Simulation summary

Ga₃MnNa₃O₈ (space group R-3m)
functional: r²SCAN + SOC
MCA constant: 0.085 MJ/m³
magnetic anisotropy energy (MAE): 0.085 meV per magnetic atom

KLiNp2Cl8 (space group P-1)
functional: r²SCAN+rVV10
ΔEf: -2.32 eV per atom